Calculated properties

| formula | case | method | remark | result |
|---|---|---|---|---|
| α-cristobalite SiO2(101) with 4.9 single silanols per nm² | band of the O-H stretch of hydrogen-bonded OH bonded to Si (the 3rd highest in wavenumber of 3 such; one mode per cell) at the reacting site after the step O-H* + Si(nPr)(OMe)3 → O-Si(OMe)3* + C3H8, 1.6 nm² cell | PBEsol | not checked against measurements; the product may have lower forms; rough, from few k-points | IR intensity per cell summed over both in-plane directions 1600 km/mol |
| otherwise H-covered Si(110) | band of the rock of SiH2 bonded to Cl and Ge (one mode per cell) at the reacting site after the step SiH2Cl2(g) → SiH2Cl* + Cl* (at two bonded surface atoms (bare Si and bare Ge)), 1.3 nm² cell | rev-vdW-DF2 | not checked against measurements; the product may have lower forms | surface-normal component of the infrared intensity per cell 1.0 km/mol |
| β-Si3N4(0001) with 6.0 NH2 and 6.0 NH per nm² | band of the N-H stretch of hydrogen-bonded NH2 bonded to Hf and Si (one mode per cell) at the reacting site before the step N-HfCl3* + N2H4 → N-HfCl2(NHNH2)* + HCl (earlier: HfCl4 binds at N-H and loses Cl as HCl), 1.5 nm² cell | PBEsol | not checked against measurements; rough, from few k-points | IR intensity per cell summed over both in-plane directions 170 km/mol |